phonons alone in r²SCAN, at 300 K predicts that CaPdZn (Pnma) has a conduction-electron mean free path at 300 K calculated with r2SCAN plus any correction for spin-orbit interaction of 14.1 nm and a phonon contribution to the electrical resistivity at 300 K of 11.10 uOhm cm.
the Boltzmann equation for a metal (on r²SCAN's electron-phonon coupling, with PBEsol's spin-orbit correction) predicts that Au1 Cd2 Cs1 (R3m) has a conduction-electron mean free path at 300 K calculated with r2SCAN plus any correction for spin-orbit interaction of 8.1 nm, a resistivity due to phonon scattering at 300 K, calculated with the r2SCAN functional and any correction for spin-orbit interaction of 28.04 uOhm cm, a 300 K resistivity of 8-nm-wide square nanowires from r2SCAN, corrected for spin-orbit interaction where applicable of 32.2 uOhm cm, a Drude scattering time τ at 300 K of 8.9 fs, a r2SCAN electrical resistivity anisotropy ratio (max/min, including any SOC correction) of 9.06 and an electrical resistivity due to phonon scattering at 300 K in the direction of highest conductivity (r²SCAN plus any spin-orbit coupling correction) of 19.72 uOhm cm.
phonons alone in r²SCAN, at 300 K predicts that MoRu7 (P-6m2) has a conduction-electron mean free path at 300 K calculated with r2SCAN plus any correction for spin-orbit interaction of 7.6 nm and a resistivity due to phonon scattering at 300 K, calculated with the r2SCAN functional and any correction for spin-orbit interaction of 12.99 uOhm cm.
phonons alone in r²SCAN, at 300 K gives Al1 O1 Ti3 (Cmcm) a conduction-electron mean free path at 300 K calculated with r2SCAN plus any correction for spin-orbit interaction of 3.8 nm and a phonon contribution to the electrical resistivity at 300 K of 48.96 uOhm cm.
the Boltzmann equation for a metal (on r²SCAN's electron-phonon coupling, with PBEsol's spin-orbit correction) gives Lu5 Pb3 (P6_3/mcm) a conduction-electron mean free path at 300 K calculated with r2SCAN plus any correction for spin-orbit interaction of 5.2 nm, a resistivity due to phonon scattering at 300 K, calculated with the r2SCAN functional and any correction for spin-orbit interaction of 99.38 uOhm cm, a 300 K resistivity of 8-nm-wide square nanowires from r2SCAN, corrected for spin-orbit interaction where applicable of 104.3 uOhm cm, a Drude scattering time τ at 300 K of 17.2 fs, a r2SCAN electrical resistivity anisotropy ratio (max/min, including any SOC correction) of 1.57 and an electrical resistivity due to phonon scattering at 300 K in the direction of highest conductivity (r²SCAN plus any spin-orbit coupling correction) of 75.44 uOhm cm.
the Boltzmann equation for a metal (on r²SCAN's electron-phonon coupling, with PBEsol's spin-orbit correction) gives C3 Mo2 Ta2 (C2/m) a conduction-electron mean free path at 300 K calculated with r2SCAN plus any correction for spin-orbit interaction of 3.2 nm, a phonon contribution to the electrical resistivity at 300 K of 49.61 uOhm cm, a 300 K resistivity of 8-nm-wide square nanowires from r2SCAN, corrected for spin-orbit interaction where applicable of 59.5 uOhm cm, a r2SCAN Drude scattering time τ of electrons at 300 K, including any SOC correction of 6.4 fs, a r2SCAN electrical resistivity anisotropy ratio (max/min, including any SOC correction) of 1.35 and an electrical resistivity due to phonon scattering at 300 K in the direction of highest conductivity (r²SCAN plus any spin-orbit coupling correction) of 44.34 uOhm cm.
the Boltzmann equation for a metal (on r²SCAN's electron-phonon coupling, with PBEsol's spin-orbit correction) gives Cu1 Hf1 Nb1 (P4/nmm) a conduction-electron mean free path at 300 K calculated with r2SCAN plus any correction for spin-orbit interaction of 3.6 nm, a resistivity due to phonon scattering at 300 K, calculated with the r2SCAN functional and any correction for spin-orbit interaction of 27.51 uOhm cm, a 300 K resistivity of 8-nm-wide square nanowires from r2SCAN, corrected for spin-orbit interaction where applicable of 28.3 uOhm cm, a r2SCAN Drude scattering time τ of electrons at 300 K, including any SOC correction of 6.7 fs, a ρ_max/ρ_min over crystal directions of 2.72 and a ρel-ph (T = 300 K, lowest-resistivity direction) of 21.72 uOhm cm.
phonons alone in r²SCAN, at 300 K gives Ca3 Pd2 Zn9 (Immm) a conduction-electron mean free path at 300 K calculated with r2SCAN plus any correction for spin-orbit interaction of 6.6 nm and a resistivity due to phonon scattering at 300 K, calculated with the r2SCAN functional and any correction for spin-orbit interaction of 22.99 uOhm cm.
phonons alone in r²SCAN, at 300 K predicts that Ag1 Cu7 (Fm-3m) has a conduction-electron mean free path at 300 K calculated with r2SCAN plus any correction for spin-orbit interaction of 34.6 nm and a resistivity due to phonon scattering at 300 K, calculated with the r2SCAN functional and any correction for spin-orbit interaction of 2.19 uOhm cm.
phonons alone in r²SCAN, at 300 K gives Ca3 Cu1 Sr1 (P2_1/m) a conduction-electron mean free path at 300 K calculated with r2SCAN plus any correction for spin-orbit interaction of 11.0 nm and a resistivity due to phonon scattering at 300 K, calculated with the r2SCAN functional and any correction for spin-orbit interaction of 22.71 uOhm cm.
phonons alone in r²SCAN, at 300 K gives C2 Ga1 Nb4 (Cmcm) a conduction-electron mean free path at 300 K calculated with r2SCAN plus any correction for spin-orbit interaction of 4.6 nm and a phonon contribution to the electrical resistivity at 300 K of 44.76 uOhm cm.
the Boltzmann equation for a metal (on r²SCAN's electron-phonon coupling, with PBEsol's spin-orbit correction) gives Pd2 Ta1 (Immm) a conduction-electron mean free path at 300 K calculated with r2SCAN plus any correction for spin-orbit interaction of 7.8 nm, a resistivity due to phonon scattering at 300 K, calculated with the r2SCAN functional and any correction for spin-orbit interaction of 16.35 uOhm cm, a 300 K resistivity of 8-nm-wide square nanowires from r2SCAN, corrected for spin-orbit interaction where applicable of 22.9 uOhm cm, a r2SCAN Drude scattering time τ of electrons at 300 K, including any SOC correction of 10.1 fs, a ρ_max/ρ_min over crystal directions of 2.66 and a ρel-ph (T = 300 K, lowest-resistivity direction) of 12.38 uOhm cm.
the Boltzmann equation for a metal (on r²SCAN's electron-phonon coupling, with PBEsol's spin-orbit correction) predicts that Ba1 Hg2 Sn2 (C2/m) has a conduction-electron mean free path at 300 K calculated with r2SCAN plus any correction for spin-orbit interaction of 8.7 nm, a resistivity due to phonon scattering at 300 K, calculated with the r2SCAN functional and any correction for spin-orbit interaction of 74.91 uOhm cm, a 300 K resistivity of 8-nm-wide square nanowires from r2SCAN, corrected for spin-orbit interaction where applicable of 109.6 uOhm cm, a r2SCAN Drude scattering time τ of electrons at 300 K, including any SOC correction of 13.4 fs, a ρ_max/ρ_min over crystal directions of 1.74 and a ρel-ph (T = 300 K, lowest-resistivity direction) of 58.57 uOhm cm.
phonons alone in r²SCAN, at 300 K gives Ca1 Rh2 Sc1 (P4/mmm) a conduction-electron mean free path at 300 K calculated with r2SCAN plus any correction for spin-orbit interaction of 37.6 nm and a resistivity due to phonon scattering at 300 K, calculated with the r2SCAN functional and any correction for spin-orbit interaction of 3.47 uOhm cm.
the Boltzmann equation for a metal (on r²SCAN's electron-phonon coupling, with PBEsol's spin-orbit correction) gives Rh3 Te2 (Cmcm) a conduction-electron mean free path at 300 K calculated with r2SCAN plus any correction for spin-orbit interaction of 3.5 nm, a resistivity due to phonon scattering at 300 K, calculated with the r2SCAN functional and any correction for spin-orbit interaction of 56.56 uOhm cm, a 300 K resistivity of 8-nm-wide square nanowires from r2SCAN, corrected for spin-orbit interaction where applicable of 44.0 uOhm cm, a Drude scattering time τ at 300 K of 6.91 fs, a r2SCAN electrical resistivity anisotropy ratio (max/min, including any SOC correction) of 2.69 and an electrical resistivity due to phonon scattering at 300 K in the direction of highest conductivity (r²SCAN plus any spin-orbit coupling correction) of 33.09 uOhm cm.
phonons alone in r²SCAN, at 300 K predicts that MgAg5 (P-62m) has a conduction-electron mean free path at 300 K calculated with r2SCAN plus any correction for spin-orbit interaction of 31.4 nm and a resistivity due to phonon scattering at 300 K, calculated with the r2SCAN functional and any correction for spin-orbit interaction of 3.26 uOhm cm.
phonons alone in r²SCAN, at 300 K predicts that As2 La1 Rh5 (Immm) has a conduction-electron mean free path at 300 K calculated with r2SCAN plus any correction for spin-orbit interaction of 5.2 nm and a phonon contribution to the electrical resistivity at 300 K of 36.85 uOhm cm.
phonons alone in r²SCAN, at 300 K predicts that Al2 S1 Zr4 (C2/m) has a conduction-electron mean free path at 300 K calculated with r2SCAN plus any correction for spin-orbit interaction of 4.1 nm and a resistivity due to phonon scattering at 300 K, calculated with the r2SCAN functional and any correction for spin-orbit interaction of 42.74 uOhm cm.
phonons alone in r²SCAN, at 300 K gives Nb2AlC MAX phase a conduction-electron mean free path at 300 K calculated with r2SCAN plus any correction for spin-orbit interaction of 8.8 nm and a resistivity due to phonon scattering at 300 K, calculated with the r2SCAN functional and any correction for spin-orbit interaction of 16.22 uOhm cm.
phonons alone in r²SCAN, at 300 K predicts that Cd7 Rb3 (Cmmm) has a conduction-electron mean free path at 300 K calculated with r2SCAN plus any correction for spin-orbit interaction of 2.3 nm and a resistivity due to phonon scattering at 300 K, calculated with the r2SCAN functional and any correction for spin-orbit interaction of 119.05 uOhm cm.
the Boltzmann equation for a metal (on r²SCAN's electron-phonon coupling, with PBEsol's spin-orbit correction) gives Si1 Ta2 V3 (P6_3/mmc) a conduction-electron mean free path at 300 K calculated with r2SCAN plus any correction for spin-orbit interaction of 1.8 nm, a resistivity due to phonon scattering at 300 K, calculated with the r2SCAN functional and any correction for spin-orbit interaction of 87.55 uOhm cm, a 300 K resistivity of 8-nm-wide square nanowires from r2SCAN, corrected for spin-orbit interaction where applicable of 72.7 uOhm cm, a Drude scattering time τ at 300 K of 5.37 fs, a r2SCAN electrical resistivity anisotropy ratio (max/min, including any SOC correction) of 1.68 and an electrical resistivity due to phonon scattering at 300 K in the direction of highest conductivity (r²SCAN plus any spin-orbit coupling correction) of 63.84 uOhm cm.
phonons alone in r²SCAN, at 300 K gives In2 Sc1 (Cmmm) a conduction-electron mean free path at 300 K calculated with r2SCAN plus any correction for spin-orbit interaction of 10.2 nm and a resistivity due to phonon scattering at 300 K, calculated with the r2SCAN functional and any correction for spin-orbit interaction of 18.86 uOhm cm.
the Boltzmann equation for a metal (on r²SCAN's electron-phonon coupling, with PBEsol's spin-orbit correction) gives W3Al (Pm-3n) a conduction-electron mean free path at 300 K calculated with r2SCAN plus any correction for spin-orbit interaction of 6.0 nm, a phonon contribution to the electrical resistivity at 300 K of 23.23 uOhm cm, a 300 K resistivity of 8-nm-wide square nanowires from r2SCAN, corrected for spin-orbit interaction where applicable of 44.4 uOhm cm, a r2SCAN Drude scattering time τ of electrons at 300 K, including any SOC correction of 10.0 fs, a r2SCAN electrical resistivity anisotropy ratio (max/min, including any SOC correction) of 1.00 and an electrical resistivity due to phonon scattering at 300 K in the direction of highest conductivity (r²SCAN plus any spin-orbit coupling correction) of 23.23 uOhm cm.
phonons alone in r²SCAN, at 300 K gives Li1 N5 Ti4 (C2/m) a conduction-electron mean free path at 300 K calculated with r2SCAN plus any correction for spin-orbit interaction of 4.6 nm and a resistivity due to phonon scattering at 300 K, calculated with the r2SCAN functional and any correction for spin-orbit interaction of 31.72 uOhm cm.